DFT results

Within r2SCAN+rVV10 shifted to the HSE06 gap, Cl1 K3 O1 S3 W1 [Pca21] is found to have a refractive index at 589 nm (along a) of 2.07, a refractive index at 589 nm (along b) of 2.11 and a refractive index at 589 nm (along c) of 2.04. Within r2SCAN, C2 Mo2 Ti1 [C2/c] is found to have an absorption of a small sphere in water (400 to 700 nm) of 12 μm²/μm³ and an absorption of a small sphere in water (700 to 1350 nm) of 4.2 μm²/μm³.